LDA predicts that Pd2PtAl [P4/mmm] has a formation energy of -0.6 eV per atom.